{"formula": "gaseous SiClI2", "case": "name: chlorodiiodosilyl radical", "xc": "binary-encounter-Bethe (BEB) theory on G0W0 levels//ωB97X-D3(BJ)", "remark": "this method missed its lab check", "peak total electron-impact ionization cross section [Å²]": 17.7}
{"formula": "gaseous Si(OH)2(OMe)", "case": "name: dihydroxo(methoxo)silicon", "xc": "binary-encounter-Bethe (BEB) theory on Hartree-Fock orbitals with an ωB97M-V threshold", "remark": "this method missed its lab check", "peak total electron-impact ionization cross section [Å²]": 10.2}